Compound; Symmetry; Case; Theory; Remark; Result
alpha-GaN; -; H_i-S_N pair, M_tot = 0 μ_B at q = +2, M_tot = 1 μ_B at q = +1; HSE06; "one charge is never the lowest (negative U); the pair isn't bound at some charges; from an extrapolated curve; such barriers missed their lab check, and real ones can be far lower"; "classical capture barrier from the configuration-coordinate curves (electron capture at charge +2) 0.11 eV; Marcus capture barrier (electron capture at charge +2) 0.11 eV; Marcus capture barrier (hole capture at charge +1) 1.20 eV"
diamond cubic Si; Fd-3m; Bi on Si's site next to Se on Si's site, net spin 0 μB at charge +1 and 1 μB at charge 0; HISS; "it has rearranged away from the named sites; from an extrapolated curve; such barriers missed their lab check, and real ones can be far lower"; classical capture barrier from the configuration-coordinate curves (electron capture at charge +1) 0.05 eV
monoclinic HfO2; P21/c; interstitial H next to interstitial O, net spin 1 μB at charge 0 and 0 μB at charge -1; DD-r2SCAN; "one charge is never the lowest (negative U); the host also self-traps holes; from an extrapolated curve; such barriers missed their lab check, and real ones can be far lower"; classical capture barrier from the configuration-coordinate curves (hole capture at charge -1) 0.07 eV
4H-SiC; -; Fe_Si center, at the h site of Si, total magnetic moment 5 μ_B for q = -1 and 4 μ_B for q = -2; r²SCAN; "one charge would lose its carrier to a band; such barriers missed their lab check, and real ones can be far lower"; "classical capture barrier from the configuration-coordinate curves (electron capture at charge -1) 0.06 eV; Marcus capture barrier (electron capture at charge -1) 0.06 eV"
alpha-Al2O3; -; Ge_Al center, M_tot = 0 μ_B at q = -1, M_tot = 1 μ_B at q = -2; DD-r2SCAN; "one charge is never the lowest (negative U); such barriers missed their lab check, and real ones can be far lower"; "classical capture barrier from the configuration-coordinate curves (electron capture at charge -1) 0.06 eV; Marcus capture barrier (electron capture at charge -1) 0.04 eV"
anatase TiO2; -; Fe_Ti center, M_tot = 4 μ_B at q = +2, M_tot = 3 μ_B at q = +1; r²SCAN; "the same atoms are lower as another defect; the spin is unsure; such barriers missed their lab check, and real ones can be far lower"; classical capture barrier from the configuration-coordinate curves (electron capture at charge +2) 0.56 eV
tetragonal SrTiO3; -; Co_Ti center, M_tot = 4 μ_B at q = -1, M_tot = 3 μ_B at q = -2; HSE06; "a real capture probably passes through an excited state; depends on the cell's size; may include a distortion of the host itself; from an extrapolated curve; such barriers missed their lab check, and real ones can be far lower"; classical capture barrier from the configuration-coordinate curves (hole capture at charge -2) 0.24 eV
beta-Ga2O3; C2/m; H_i-V_Ga pair, Ga site in a shell of 4 O, mean radius 1.84 Å, charge states -1 and -2 with net moments of 1 μB and 0 μB respectively, the -1 state being metastable; r²SCAN; such barriers missed their lab check, and real ones can be far lower; classical capture barrier from the configuration-coordinate curves (electron capture at charge -1) 0.26 eV
monoclinic ZrO2; P21/c; Cu_Zr center, M_tot = 1 μ_B at q = -2, M_tot = 0 μ_B at q = -3; HSE06; such barriers missed their lab check, and real ones can be far lower; "classical capture barrier from the configuration-coordinate curves (electron capture at charge -2) 0.00 eV; Marcus capture barrier (electron capture at charge -2) 0.00 eV"
zinc-blende GaAs; F-43m; Na on Ga's site, net spin 1 μB at charge -1 and 0 μB at charge -2; HSE06; "from an extrapolated curve; such barriers missed their lab check, and real ones can be far lower"; "classical capture barrier from the configuration-coordinate curves (hole capture at charge -2) 0.10 eV; Marcus capture barrier (hole capture at charge -2) 0.07 eV"
wurtzite AlN; P63mc; V_Al-S_N pair, M_tot = 1 μ_B at q = -1, M_tot = 0 μ_B at q = -2; DD-r2SCAN; "from an extrapolated curve; such barriers missed their lab check, and real ones can be far lower"; classical capture barrier from the configuration-coordinate curves (hole capture at charge -2) 1.70 eV